Computed values

formula & symmetry & system & method & result \\
\hline
GeSe₂ & - & freestanding sheet, under an in-plane biaxial strain of +1.6% & DFT-PBEsol & average nearest-neighbor distance 2.569 Å; thickness d from the bottommost to the topmost atom 2.993 Å; min. Se–1NN distance 2.569 Å; maximum distance from Se to its first-shell neighbors 2.569 Å \\
CoMo₂Ni & P2/m, No. 10 & in the Fe₂CoNi lattice & DFT-PBE & average nearest-neighbor distance 2.449 Å; mean bond length between the Mo site and its 14 nearest neighbours 2.621 Å \\
AlCl₃ & - & freestanding sheet, under an in-plane biaxial strain of +1% & DFT-r2SCAN & average nearest-neighbor distance 2.331 Å; thickness d from the bottommost to the topmost atom 2.643 Å; min. Cl–1NN distance 2.331 Å; maximum distance from Cl to its first-shell neighbors 2.331 Å \\
N₂PV₆ & P3̄1m, No. 162 & sheared by +2.25% between the [112̄0] and [11̄00] axes & DFT-PBEsol & average nearest-neighbor distance 2.004 Å; min. N–1NN distance 1.976 Å; maximum distance from N to its first-shell neighbors 1.981 Å \\
GeRu₄Si₃ & R3, No. 146 & +1.5% (0001) biaxial strain, out-of-plane dimension fixed & DFT-PBEsol & average nearest-neighbor distance 2.410 Å; min. Si–1NN distance 2.405 Å; maximum distance from Si to its first-shell neighbors 2.990 Å \\
BaO₆PbSnTi & F4̄3m, No. 216 & +2.4% uniaxial deformation along [001], cell otherwise fixed & DFT-PBE & average nearest-neighbor distance 2.185 Å; min. O–1NN distance 1.983 Å; maximum distance from O to its first-shell neighbors 2.133 Å \\
ScSbSe2Te & - & sheet, +2% biaxial strain in its plane & DFT-PBE & average nearest-neighbor distance 2.837 Å; thickness d from the bottommost to the topmost atom 6.535 Å; min. Sb–1NN distance 2.962 Å; maximum distance from Sb to its first-shell neighbors 3.058 Å \\
MnNi₃Pt₃Ru & P4mm, No. 99 & +3% (001) biaxial strain, out-of-plane dimension fixed & DFT-PBE & average nearest-neighbor distance 2.638 Å; min. Ru–1NN distance 2.617 Å; maximum distance from Ru to its first-shell neighbors 2.854 Å \\